Q: What does SevenNet-0 (machine-learned potential) give for BaSr3Zn2 (space group P4mm)?
A: The elastic constant C44 is 5.86 GPa, the Poisson's ratio (Hill average) is 0.293, the longitudinal speed of sound in a polycrystal is 2.668 km/s, the transverse speed of sound in a polycrystal is 1.443 km/s and the elastic Debye temperature is 140.2 K.

Task: estimate the rVV10 result for HfSnS₂Se₂ (space group #8) (-1.5% uniaxial deformation along [001]).
Answer: lowest optical phonon at the zone centre (negative if imaginary) 46.12 cm⁻¹

Q: What does hybrid DFT (HSE06) give for Rb₂ZnSiTe₄ (space group #121)?
A: The calculated band gap is 1.94 eV.

Task: estimate the hybrid DFT (HSE06) result for ScPdAg (space group #63) (cell parameters taken from ScPdZn).
Answer: calculated band gap 0.00 eV

Task: estimate the DFT-LDA result for LaScPt2Zn (space group I-4m2) (-1.5% biaxial strain in the (001) plane).
Answer: density of states within about 0.2 eV of the Fermi level 0.710 states/eV per atom

Q: What does DFT (PBEsol) give for AgAlO2 (space group P63/mmc)?
A: The formation energy is -2.06 eV/atom.

Task: estimate the PBEsol+SOC result for La₂Rh₄CoNiB₂ (space group #139).
Answer: density of states within about 0.2 eV of the Fermi level 0.394 states/eV per atom, largest spin moment on one atom 0.527 μB and largest orbital moment on one atom, in size 0.058 μB

Task: estimate the DFT (PBEsol) result for AgCu2SbTe4 (space group I-42m).
Answer: formation energy 0.00 eV/atom